Crystal  Symmetry  System  Method  Remark  Formation energy with Fermi level in mid gap [eV]  Most stable charge with Fermi level in mid gap [e]
zircon-type ZrSiO<sub>4</sub>  -  barium at the zirconium position (Ba<sub>Zr</sub>), chemical potentials referenced to the elemental phases  rev-vdW-DF2 with HSE06 band edges  not checked against measurements  6.38  -2
HfZrO4  P21  K on Hf's site, an ordered alloy, with the pure elements as reservoirs  r2SCAN with HSE06 band edges  not checked against measurements  8.39  -3